DFT results

formula & symmetry & system & theory & remark & result \\
\hline
Al₅Co₆Ti & Cmmm & neutral antisite cobalt on the aluminum sublattice (CoAl) (site 1 of 3), 36-atom host supercell & DFT-PBEsol & - & DOS within ~0.4 eV of EF 0.661 states/eV per atom; spin polarisation near the Fermi level -9.93 %; M_tot per cell 3.339 μB; maximum local spin moment 1.463 μB \\
BHf₂Te & R3̄m & neutral vacant tellurium site (VTe), 28-atom simulation cell, with respect to the elemental phases & r²SCAN+SOC & doubtful: it includes the strain energy of another functional's geometry & E_f 2.50 eV \\
C₂Ge₄Si₅Sn & P1 & - & BEEF-vdW & - & DOS within ~0.4 eV of EF 0.183 states/eV per atom \\
Bi₂K₄Zn & C222₁ & arsenic at the bismuth position (AsBi), 1 of 8 replaced & PET-MAD-S 1.6 (machine-learned potential) & - & energy of substitution -0.27 eV \\
Sb4P2TeS3 & Cm & - & r²SCAN+D3(BJ) & doubtful: the gap is so narrow that the bands may be inverted & orientationally averaged effective hole mass (harmonic average) 0.155 m_e \\
As₃Sc₄Te & Cmmm & zirconium at the scandium position (ZrSc) (next to 5 As and 1 Te), 1 of 16 replaced & r²SCAN+SOC & doubtful: it includes the strain energy of another functional's geometry & energy of substitution 0.77 eV \\
Al₂Rh & P6̄2m & palladium at the rhodium position (PdRh) (site 1 of 2), 16.7% Pd substitution & r²SCAN+SOC & - & DOS within ~0.4 eV of EF 0.266 states/eV per atom \\
Bi₈O₃S₉ & P1 & - & DFT-r2SCAN & doubtful: it includes the strain energy of another functional's geometry & enthalpy of mixing ΔH_mix from the P31c end members Bi₂O₃ and Bi₂S₃ 15.75 meV per atom \\